DFT results

r2SCAN meta-GGA gives the (110) surface of Ni3Ga3Si4 in Im-3m (no spin) a vacuum work function of 4.47 eV. r²SCAN+rVV10 gives the (110) surface of Li2CaB3 in Cmcm a vacuum work function of 2.76 eV. r2SCAN meta-GGA gives a (321)-oriented surface of Ta3Os in Pm-3n a vacuum work function of 3.98 eV. r²SCAN+rVV10 gives a (100)-oriented surface of RuSbAs in P21/c a vacuum work function of 4.65 eV. r2SCAN meta-GGA gives a (010)-oriented surface of NaCuSi in Pnma a vacuum work function of 3.36 eV. r2SCAN meta-GGA predicts that a (0001)-oriented surface of Li2Cu5S5 in R-3m has a vacuum work function of 5.55 eV. r2SCAN meta-GGA gives the (110) surface of LiGa2Al in P4/mmm a vacuum work function of 4.01 eV. r2SCAN meta-GGA gives a (112)-oriented surface of SrMg2Si2 in I4/mmm a vacuum work function of 3.79 eV. r²SCAN+rVV10 predicts that the (01-11) surface of CaSn2S2 in P-3m1 has a vacuum work function of 4.19 eV. r2SCAN meta-GGA predicts that the (210) surface of LiNi2Al in Fm-3m has a vacuum work function of 3.86 eV. r2SCAN meta-GGA gives a (001)-oriented surface of Li4NbO4 in I4/m a vacuum work function of 3.72 eV. r2SCAN meta-GGA predicts that the (105) surface of BiZr2O2 in I4/mmm has a vacuum work function of 4.12 eV. r2SCAN meta-GGA predicts that the (105) surface of SrRh2Si2 in I4/mmm has a vacuum work function of 2.98 eV. r2SCAN meta-GGA predicts that a (001)-oriented surface of Pt4HgZn3 in P4/mmm has a vacuum work function of 4.36 eV. r2SCAN meta-GGA predicts that a (210)-oriented surface of CaMnB4 in P4/mmm has a vacuum work function of 2.85 eV. r2SCAN meta-GGA gives the (100) surface of cubic Laves phase LuCo2 in Fd-3m a vacuum work function of 3.35 eV. r2SCAN meta-GGA predicts that the (112) surface of Dy2Ni2PbSb in P-4m2 (no spin) has a vacuum work function of 3.66 eV. r2SCAN meta-GGA predicts that the (113) surface of Ta2W3Si10 in C2/m has a vacuum work function of 4.37 eV. r2SCAN meta-GGA predicts that a (110)-oriented surface of ZrNb10N in P4/nmm has a vacuum work function of 4.37 eV. r²SCAN+rVV10 predicts that the (112) surface of MnRhZr2Te2 in P-4m2 (no spin) has a vacuum work function of 3.61 eV. r2SCAN meta-GGA gives a (10-11)-oriented surface of Ca3Sc4O8 in R-3m a vacuum work function of 3.41 eV. r2SCAN meta-GGA gives a (010)-oriented surface of GeSiB6 in Imma a vacuum work function of 4.32 eV. r2SCAN meta-GGA predicts that a (013)-oriented surface of Sr2Pd2Al in Immm has a vacuum work function of 3.10 eV. r2SCAN meta-GGA gives a (211)-oriented surface of LaIrSb3 in Pbcm a vacuum work function of 4.03 eV. DFT (PBEsol) gives a (110)-oriented surface of DyScRhAg in F-43m a vacuum work function of 3.42 eV. r2SCAN meta-GGA gives a (20-21)-oriented surface of Mn3Co3Ge2P in P-62m a vacuum work function of 4.40 eV. r2SCAN meta-GGA predicts that a (10-12)-oriented surface of HfZrB4 in P6/mmm has a vacuum work function of 4.16 eV. r2SCAN meta-GGA predicts that the (001) surface of ScAsS in Pnma has a vacuum work function of 4.91 eV. r²SCAN+rVV10 gives the (10-12) surface of SnTe2 in P-3m1 a vacuum work function of 4.93 eV. r²SCAN+rVV10 predicts that the (131) surface of CsPrCuTe3 in Cmcm has a vacuum work function of 4.15 eV. r2SCAN meta-GGA predicts that a (211)-oriented surface of CuSi2 in Fm-3m has a vacuum work function of 4.76 eV. r2SCAN meta-GGA predicts that a (001)-oriented surface of ZrTiN2 in I41/amd has a vacuum work function of 2.33 eV.